Calculated properties

PBEsol+SOC run on MoVS2Se2 (P3m1) finished: DOS within ~0.2 eV of EF = 0.314 states/eV per atom, largest single-site spin moment (m_max) = 0.721 μ_B, largest magnitude of the atomic orbital moment μL = 0.001 μ_B